Compound, System, Functional, Remark, Isotropic part of the ⁶⁷Zn hyperfine interaction [MHz], Principal ⁶⁷Zn HFCC (smallest in magnitude) [MHz], ⁶⁷Zn hyperfine principal value (intermediate in magnitude) [MHz], ⁶⁷Zn hyperfine principal value (largest in magnitude) [MHz]
a-In-Zn-O (cation ratio In:Zn = 2:1), "Zn atom (neighbours O at 1.87, 1.94 and 2.00 Å; nearest metal In at 2.96 Å; 2.36 Å from the defect) at an O vacancy holding one H (charge 0; as H on metal; the missing O was bonded to 3 In; nearest metals In at 1.7 Å, Zn at 2.4 Å, In at 2.5 Å, Zn at 2.5 Å and Zn at 3.2 Å)", r²SCAN, not checked against measurements; a learned potential made the glass; the structure isn't a minimum in HSE06; it may ionize in a larger cell; the isotropic part lacks core polarization; this form is never the stable one in HSE06, -13.5, -6.8, -14.2, -19.5